When CuZn3O(PO4)2 in C2/m is calculated with DFT-r2SCAN, the density is 4.66 g/cm³, the energy above competing phases is 36 meV/atom and the cohesive energy is 4.63 eV/atom.